Simulation summary

Formula & Space group & Theory & Result \\
\hline
In2CoLa6C & R-3 & r²SCAN & wavelength (dip in reflectance) 690 nm; reflectance (dip in reflectance) 48 % \\
InV4C2S & P-6m2 & r²SCAN & bulk modulus 179 GPa \\